Simulation summary

r²SCAN+D3(BJ) run on MgIn₂SeS₃ (#1) (remark: doubtful: it includes the strain energy of another functional's geometry) finished: ΔE_mix vs. I4̄ MgIn₂Se₄ and I4̄ MgIn₂S₄ = 1.692 meV atom⁻¹